First-principles data

When Mg on Si's site in diamond cubic Si (Fd-3m) (charge +1, spin 3/2, about Td symmetry, nucleus: Si with 3 Si at 2.33 Å and 1 Mg at 2.59 Å, 2.59 Å from the atom with the most spin, mean of 4 alike) is calculated with DFT-HSE06 (remark: the isotropic part lacks core polarization), the eigenvalue of A(²⁹Si) closest to zero is -6.50 MHz, the median-magnitude eigenvalue of A(²⁹Si) is -6.50 MHz and the ²⁹Si principal hyperfine coupling constant of largest magnitude is -47.2 MHz.